First-principles data

## β-ZrF4 (-111) facet, reaction ZrBr* + F* + HBr(g) → ZrBr2* + HF(g) at a top Zr atom (originally bonded to 6 F), 1.80 nm² supercell
rev-vdW-DF2//r2SCAN+rVV10 results
remark: not checked against measurements; a state may be metastable
ligand uptake energy (negative = exothermic): 0.61 eV

## fluorinated α-phase Al2O3(0001) with 10.2 F per square nanometre, reaction Al(HCOO)2* + F* + HCOOH(g) → Al(HCOO)3* + HF(g) at a top Al atom (originally bonded to 3 F and 3 O), rebuilt surface structure, A_cell = 1.37 nm²
RPBE//r2SCAN+rVV10 results
remark: not checked against measurements; the starting site has a lower form; the surface has many rebuilt forms, and lower ones may exist
ligand uptake energy (negative = exothermic): 1.16 eV

## 5-coordinate surface site on α-AlF3(01-12), reaction Al(CH3)* + F* + Al(CH3)3(g) → Al(CH3)2* + AlF(CH3)2(g) at a top Al atom (originally bonded to 5 F), 1.92 nm² supercell
HSE06-D3(BJ)//r2SCAN+rVV10 results
remark: not checked against measurements; a state may be metastable
ligand uptake energy (negative = exothermic): 0.97 eV

## fluorinated β-Ga2O3(010), with 11.6 F per nm², reaction Ga(CH3)* + F* + CH4(g) → Ga(CH3)2* + HF(g) at a top Ga atom (originally bonded to 3 F and 2 O), 1.37 nm² cell
rev-vdW-DF2//r2SCAN+rVV10 results
remark: not checked against measurements; a state may be metastable; the surface is metastable, as it has a lower form
ligand uptake energy (negative = exothermic): 1.87 eV

## ScF3(100) at its fivefold site, reaction Sc* + F* + HCOOH(g) → Sc(HCOO)* + HF(g) at a top Sc atom (originally bonded to 5 F), 1.62 nm² cell
r2SCAN+rVV10 results
remark: not checked against measurements
ligand uptake energy (negative = exothermic): -0.75 eV

## HfF4(100), reaction Hf* + F* + H(Me2amd)(g) → Hf(Me2amd)* + HF(g) (Me2amd = N,N'-dimethylacetamidinate) at a top Hf atom (originally bonded to 6 F), 1.52 nm² cell
ωB97M-V//r2SCAN+rVV10 results
remark: not checked against measurements
ligand uptake energy (negative = exothermic): -0.57 eV

## amorphous HfO2 with 6.7×10¹⁴ F atoms/cm², reaction Hf(HCOO)3* + F* + HCOOH(g) → Hf(HCOO)4* + HF(g) at a top Hf atom (originally bonded to 5 F and 1 O), 1.19 nm² supercell
rev-vdW-DF2//r2SCAN+rVV10 results
remark: not checked against measurements; a state may be metastable; one patch of a glass that a learned potential made; the surface is metastable, as it has a lower form
ligand uptake energy (negative = exothermic): 0.27 eV

## GaF3(01-12) at its fivefold site, reaction Ga(py)* + pyridine(g) → Ga(py)2* (py = pyridine) at a top Ga atom (originally bonded to 5 F), 2.01 nm² supercell
r2SCAN+rVV10 results
remark: not checked against measurements; a state may be metastable
ligand uptake energy (negative = exothermic): 0.23 eV

## ZnF2(110), reaction Zn* + F* + H(Me2amd)(g) → Zn(Me2amd)* + HF(g) (Me2amd = N,N'-dimethylacetamidinate) at a top Zn atom (originally bonded to 5 F), 1.65 nm² cell
r2SCAN+rVV10 results
remark: not checked against measurements
ligand uptake energy (negative = exothermic): -0.28 eV

## fluorinated wurtzite ZnO(10-10), with 11.9 F per nm², reaction ZnI* + F* + HI(g) → ZnI2* + HF(g) at a top Zn atom (originally bonded to 4 F and 1 O), 1.34 nm² cell
HSE06-D3(BJ)//r2SCAN+rVV10 results
remark: not checked against measurements; a state may be metastable; the surface is metastable, as it has a lower form
ligand uptake energy (negative = exothermic): -0.81 eV

## SnF4(001), reaction Sn* + F* + CH4(g) → Sn(CH3)* + HF(g) at a top Sn atom (originally bonded to 6 F), 1.65 nm² cell
rev-vdW-DF2//r2SCAN+rVV10 results
remark: not checked against measurements
ligand uptake energy (negative = exothermic): 0.03 eV

## (01-12) surface of InF3, reaction In(NMe2)* + F* + Ga(NMe2)3(g) → In(NMe2)2* + GaF(NMe2)2(g) at a top In atom (originally bonded to 6 F), 1.17 nm² supercell
ωB97M-V//r2SCAN+rVV10 results
remark: not checked against measurements
ligand uptake energy (negative = exothermic): 0.08 eV

## fluorinated m-HfO2(-111), F areal density 18.3 × 10¹⁴ cm⁻², reaction Hf(HCOO)2* + F* + HCOOH(g) → Hf(HCOO)3* + HF(g) at a top Hf atom (originally bonded to already come out onto the surface, 6.3 Å from its site, and has 6 F), rebuilt surface structure, A_cell = 1.31 nm²
RPBE//r2SCAN+rVV10 results
remark: not checked against measurements; the surface has many rebuilt forms, and lower ones may exist; the surface is metastable, as it has a lower form
ligand uptake energy (negative = exothermic): 0.78 eV

## surface-fluorinated rutile-type SnO2(110) with an areal F density of 9.3 nm⁻², reaction Sn(hfac)3* + F* + Hhfac(g) → Sn(hfac)4* + HF(g) at a top Sn atom (originally bonded to 5 O and 1 F), 1.29 nm² supercell
RPBE//r2SCAN+rVV10 results
remark: not checked against measurements; a state may be metastable; crowded by its periodic images; sensitive to the slab's thickness; the last uptake includes an O atom's return to its site
ligand uptake energy (negative = exothermic): 2.51 eV

## (0001) surface of LaF3, reaction La(OCH3)* + F* + Si(CH3)3(OCH3)(g) → La(OCH3)2* + SiF(CH3)3(g) at a top La atom (originally bonded to 9 F), 1.33 nm² supercell
RPBE//r2SCAN+rVV10 results
remark: not checked against measurements
ligand uptake energy (negative = exothermic): 0.14 eV

## a-AlOF, reaction Al* + pyridine(g) → Al(py)* (py = pyridine) at a top Al atom (originally bonded to 4 F and 2 O), rebuilt surface structure, A_cell = 1.39 nm²
RPBE//r2SCAN+rVV10 results
remark: not checked against measurements; a state may be metastable; one site of one small amorphous model
ligand uptake energy (negative = exothermic): -0.29 eV